DFT-r2SCAN predicts that NiPb (P6$_3$/mmc, No. 194) has a total magnetic moment per atom of 0.0 μB per atom.
r2SCAN+rVV10 gives CaCd$_4$Te$_5$ (P3m1, No. 156) a total magnetic moment per atom of 0.0 μB per atom.
DFT-r2SCAN predicts that V$_{20}$Si$_4$C$_7$P (Cmm2, No. 35) has a total magnetic moment per atom of 0.0 μB per atom.
r2SCAN+rVV10 gives potassium calcium bromide (KCaBr$_3$) (Pnma, No. 62) a total magnetic moment per atom of 0.0 μB per atom.
r2SCAN+rVV10 gives Y$_4$IrSe$_3$ (Cmmm, No. 65) a total magnetic moment per atom of 0.0 μB per atom.
rev-vdW-DF2 gives Ne$_{63}$F (Fm$\bar{3}$m, No. 225) (remark: the magnetic order is undecided) a total magnetic moment per atom of 0.0 μB per atom.
r2SCAN+rVV10 predicts that rock-salt indium arsenide has a total magnetic moment per atom of 0.0 μB per atom.
DFT-r2SCAN gives PrNi5 (P6/mmm) (remark: 4f moments left out) a total magnetic moment per atom of 0.3 μB per atom.
DFT-r2SCAN predicts that Y$_3$ZnGa$_2$ (P$\bar{3}$m1, No. 164) has a total magnetic moment per atom of 0.0 μB per atom.
HSEsol predicts that Ga8Al8As8P7N (P1) has a total magnetic moment per atom of 0.0 μB per atom.
r2SCAN+rVV10 gives KLuTe$_2$ (R$\bar{3}$m, No. 166) a total magnetic moment per atom of 0.0 μB per atom.
DFT-r2SCAN predicts that scheelite-type CsTcO4 (I41/a) has a total magnetic moment per atom of 0.0 μB per atom.
r2SCAN+rVV10 gives TiSe5 (Cmcm) a total magnetic moment per atom of 0.0 μB per atom.
r2SCAN+rVV10 gives AuIn$_{15}$Se$_{16}$S$_8$ (Cm, No. 8) a total magnetic moment per atom of 0.0 μB per atom.
r2SCAN0 gives Y$_8$BiSc$_7$O$_{24}$ (P$\bar{1}$, No. 2) a total magnetic moment per atom of 0.0 μB per atom.
DFT-r2SCAN predicts that YBi$_{12}$O$_{20}$ (I23, No. 197) has a total magnetic moment per atom of 0.0 μB per atom.
r2SCAN+rVV10 predicts that Sr$_3$NiZn$_2$ (Pnma, No. 62) has a total magnetic moment per atom of 0.0 μB per atom.
DFT-r2SCAN predicts that MgNiIn (P63/mmc) has a total magnetic moment per atom of 0.0 μB per atom.
r2SCAN+rVV10 gives Sc2Ti3O9 (C2/m) a total magnetic moment per atom of 0.0 μB per atom.
DFT-r2SCAN gives Sc2SeS2 (C2/m) a total magnetic moment per atom of 0.0 μB per atom.
DFT-r2SCAN predicts that MgPd$_6$Sb (Fm$\bar{3}$m, No. 225) has a total magnetic moment per atom of 0.0 μB per atom.
DFT-r2SCAN predicts that Ba$_2$Pt (R$\bar{3}$m, No. 166) has a total magnetic moment per atom of 0.0 μB per atom.
DFT-r2SCAN gives ScZr$_3$Co$_2$ (Cmme, No. 67) a total magnetic moment per atom of 0.0 μB per atom.
DFT-r2SCAN gives Ho$_4$GeSi$_3$ (Pmm2, No. 25) (remark: 4f moments left out) a total magnetic moment per atom of 0.0 μB per atom.
DFT-HSE06 predicts that MgCN$_3$H$_3$ (P6$_3$/m, No. 176) has a total magnetic moment per atom of 0.0 μB per atom.
DFT-r2SCAN predicts that In$_2$GeTe (I$\bar{4}$2d, No. 122) has a total magnetic moment per atom of 0.0 μB per atom.
DFT-HSE06 predicts that ZnPo (F-43m) has a total magnetic moment per atom of 0.0 μB per atom.
r2SCAN+rVV10 gives indium monoselenide (InSe) (I4/mmm, No. 139) a total magnetic moment per atom of 0.0 μB per atom.
r2SCAN+rVV10 gives indium gallium zinc oxide (ZnInGaO$_4$) (R3m, No. 160) a total magnetic moment per atom of 0.0 μB per atom.
DFT-r2SCAN gives magnesium orthotellurate (Mg$_3$TeO$_6$) (R$\bar{3}$, No. 148) a total magnetic moment per atom of 0.0 μB per atom.
DFT-r2SCAN predicts that Ba$_2$PaP$_3$ (C2/m, No. 12) has a total magnetic moment per atom of 0.0 μB per atom.
r2SCANh predicts that gallium oxide (Ga$_2$O$_3$) (Pbcn, No. 60) has a total magnetic moment per atom of 0.0 μB per atom.